[Hartree-Fock] tetragonal AgLiCdSiS4 in I-4: theoretical VBM–CBM gap = 9.11 eV
[HSE06] Cs2NaInBr6 in Fm-3m: theoretical VBM–CBM gap = 3.11 eV
[HSE06] In4N3Sb in P3m1, on the lattice of In4N3As: theoretical VBM–CBM gap = 0.00 eV
[HSE06] orthorhombic V9Ti2Re in Cmmm, +3% biaxial (010) strain at constant perpendicular cell length: theoretical VBM–CBM gap = 0.00 eV
[LDA] orthorhombic HfMoGe2 in Imm2: theoretical VBM–CBM gap = 0.00 eV
[PBEsol] trigonal Ga2Al4N5P in P3m1, (11-20) plane strained biaxially by +0.75%: theoretical VBM–CBM gap = 0.00 eV
[HISS] hexagonal HfSi2 (hafnium disilicide) in P6222: theoretical VBM–CBM gap = 0.00 eV [observed: HfSi2 (Cmcm): band gap = 0 eV (metallic, no gap)]
[LDA] In2GaN3 in Imm2: theoretical VBM–CBM gap = 0.15 eV
[PBEsol] rhombohedral GeSi6C in R3m, +0.8% strain applied along the [1-100] axis: theoretical VBM–CBM gap = 0.00 eV
[WC] rhombohedral KRbCdSnCl6 in R3: theoretical VBM–CBM gap = 2.08 eV
[LDA] orthorhombic NbV2C in Cmcm: theoretical VBM–CBM gap = 0.00 eV
[r2SCAN+rVV10] hexagonal YN (yttrium nitride) in P63/mmc: theoretical VBM–CBM gap = 1.10 eV [observed: YN (Fm-3m): band gap = 1.5 eV]
[HSE03] rhombohedral Pt3Se2 in R32: theoretical VBM–CBM gap = 0.00 eV
[HSE06] GaAl2B2Sb5 in R3m: theoretical VBM–CBM gap = 0.17 eV
[DSH] rhombohedral MgCdSi2S6 in R3: theoretical VBM–CBM gap = 2.61 eV
[HSE06] hexagonal Ba3AlN3 in P63/m: theoretical VBM–CBM gap = 1.13 eV